1. Ta2W4Nb (R-3m): optPBE-vdW average volume per atom 17 Å³/atom
2. Mg3Cu2Pb (P4/mmm): r²SCAN+SOC calculated band-gap energy 0.0 eV
3. Mg3Zr (P4/mmm): rSCAN average volume per atom 22 Å³/atom
4. SrAlO3 (Pm-3m), shear strain of +3% between the [110] and [001] directions: AM05 calculated band-gap energy 0.0 eV
5. GaBN2 (P-4m2): DFT-HSE06 calculated band-gap energy 4.4 eV
6. TiNbAu (P-3m1): DFT-PBEsol frequency of the lowest Γ-point optical mode (negative values denote imaginary frequencies) 86.08 cm-1, ρ_ph(300 K) in the ab plane 76.42 uOhm cm, ρ_ph(300 K) along c 66.33 uOhm cm, electron-phonon coupling parameter 0.625, conduction-electron mean free path at 300 K 3.465 nm
7. Rb2InSbTe4 (P2/m): DFT-PBEsol (remark: doubtful: the gap is so narrow that the bands may be inverted) electron effective mass 0.31 m_e
8. CaAgMgSi2 (I-4m2): rev-vdW-DF2 calculated band-gap energy 0.0 eV